compound & symmetry & case & method & remark & result \\
\hline
Be(H2PO2)2 (beryllium hypophosphite) & P41212, No. 92 & Al incorporated on the Be sublattice (Al_Be) & r²SCAN+rVV10 with HSE06 band edges & - & ZPL for capture of a valence-band hole (initial charge state 0) 5.63 eV; relaxation energy for hole capture in charge state 0 2.23 eV; mean phonon energy E_ph for capture of a hole by the 0 charge state 113 meV; ΔE_b (classical, nonradiative hole capture, q = 0) 1.30 eV; luminescence peak if a centre of charge 0 captures a hole radiatively 3.41 eV; PL FWHM (300 K, hole capture, initial charge 0) 1.20 eV \\
HfO2 & Pca21 & Sr on Hf's site next to Zr on Hf's site & HSE06 & the host may rearrange around Sr_Hf–Zr_Hf(+2); the host may rearrange around Sr_Hf(+2) & binding energy for Sr_Hf•• + Zr_Hf× ⇌ (Sr_Hf-Zr_Hf)•• (energy released on pairing) 0.02 eV \\
Sc4HfAg3 & P4/mmm & (001) surface, ending in Sc over Ag and Sc and, on the other side, ending in Ag over Sc & r²SCAN & - & average surface energy 1.33 J/m²; average isotropic surface stress (positive = tensile) 0.8 N/m \\
Ba4Nb14O23 & Cmmm, No. 65 & Ba–Nb antisite pair, charge: 0 & r²SCAN & ends as another defect, in which an exchanged atom lies far from the site that it was given & close anti-site pair energy 7.52 eV \\
HfS3 (hafnium trisulfide) & P21/m, No. 11 & F incorporated on the S sublattice (F_S), 2e site at (0.74, 0.25, 0.45), most favorable growth conditions for the defect & r²SCAN+rVV10 with HSE06 band edges & further charges may be stable & formation energy (charge +1, Fermi level at VBM) 0.32 eV; formation energy (charge 0, Fermi level at VBM) 2.19 eV \\
Ca3MnBr8 & R-3m & - & r²SCAN+U+rVV10 & - & E_f -2.03 eV atom⁻¹ \\
tetragonal zircon BiVO4 & I41/amd & neutral O vacancy, O-rich & r²SCAN & - & ΔE_f without atomic relaxation 5.07 eV; variation of the total magnetic moment 0.0 Bohr magnetons \\
η-Ti3NiAl2N & - & (111) surface, terminated by 3 Ti, with NiN3 beneath & r²SCAN & - & work function Φ 3.67 eV \\
SnS2 (tin disulfide) & Fd-3m, No. 227 & Co incorporated on the Sn sublattice (Co_Sn), Δμ at the growth limit of lowest defect ΔH_f & r²SCAN with HSE06 band edges & further charges may be stable & formation energy (charge +3, Fermi level at VBM) 0.51 eV; formation energy (charge +2, Fermi level at VBM) 0.36 eV; formation energy (charge +1, Fermi level at VBM) 0.76 eV; formation energy (charge 0, Fermi level at VBM) 1.16 eV; formation energy (charge -1, Fermi level at VBM) 2.02 eV \\
c-indium oxide & - & Sn-Zn pair (Sn_In–Zn_In) & PBE0 & - & binding energy for Sn_In• + Zn_In× ⇌ (Sn_In-Zn_In)• (energy released on pairing) 0.18 eV; binding energy for Sn_In• + Zn_In′ ⇌ (Sn_In-Zn_In)× (energy released on pairing) 0.48 eV \\
MgZnO2 & Pmc21, No. 26 & (010) surface, ZnO-terminated, with MgO beneath & r²SCAN & - & γ_surf 1.16 J/m² \\
BeZnGe2As4 & I-4, No. 82 & (110) surface, As-terminated, with ZnGe beneath, from the bulk band edges & r²SCAN & - & ionization potential (IP) 5.07 eV \\